DFT results

PBEsol + Landauer transport run on O-doped Σ11(113)[11̄0] symmetric tilt grain boundary in bcc Mo, at interstitial sites, 1.01 atoms nm⁻² of solute (remark: the same calculation in r2SCAN missed its lab check on pure metals' clean boundaries; may not be converged) finished: segregation-induced change in GB specific resistance = 0.084 fΩ m², resistance-area product = 0.900 fΩ m², electron reflection coefficient R (mean) = 53.1 %, specific Landauer conductance (per unit area) = 0.5904 ×10¹⁵ S/m²